Simulation summary

crystal, space group, case, theory, net spin magnetic moment per cell [μB], largest local spin magnetic moment μ_spin [μB]
zinc-blende ZnS, "F-43m, cubic", "Co_Zn, 6.25% Co doping", PBEsol, 3, 2.101
La2 Ni1 O6 Zn1, "C2/m, monoclinic", "V_O^{0} (5-fold site), 40-atom host supercell", r2SCAN+rVV10, 2, 0.711